Computed values

LiVCo2 (No. 225) by r2SCAN => B0 129 GPa
Fe20Be20AlSi19 (No. 75) by r2SCAN => B0 214 GPa
Ni3AuH (No. 221) by r2SCAN => B0 193 GPa
CaMn3Si2 (P6/mmm) by r2SCAN => B0 81 GPa
Rh3B7O13Br (No. 219) by r2SCAN => B0 188 GPa
Th3CdAs2 (No. 63) by r2SCAN+rVV10 => B0 94 GPa
YCoAl4 (No. 63) by r2SCAN => B0 100 GPa
Zn6Mn2As2Te5 (No. 137) by r2SCAN+rVV10 => B0 56 GPa
tetragonal silicon(IV) sulfide (No. 122) by r2SCAN => B0 30 GPa
Sr4Be3Si20 (No. 223) by r2SCAN => B0 79 GPa
Li3Mn8O16 (No. 6) by r2SCAN+U => B0 125 GPa
Ru4B5 (No. 194) by r2SCAN => B0 319 GPa
Fe2TcO5 (C2/c) by r2SCAN+U => B0 221 GPa
Mg3Ti5N4 (No. 194) by r2SCAN => B0 125 GPa
Sr7Ru2O12 (No. 155) by r2SCAN => B0 98 GPa
GaAlB2O6 (No. 15) by r2SCAN => B0 255 GPa
Bi2UO6 (bismuth uranate) (No. 14) by r2SCAN => B0 67 GPa
Co6Pd3C (No. 69) by r2SCAN => B0 190 GPa
Mn3SiO8 (No. 12) by r2SCAN+U => B0 262 GPa
CuFeRh2O5 (No. 36) by r2SCAN+U+rVV10 => B0 165 GPa
Nd4Cu5O11 (No. 12) by r2SCAN+U => B0 131 GPa
Ni2Hf2Ti3O12 (No. 7) by r2SCAN+U => B0 193 GPa
Cu2FeSc2O6 (No. 10) by r2SCAN+U => B0 167 GPa
ScNi4Be8 (I4/mmm) by r2SCAN => B0 143 GPa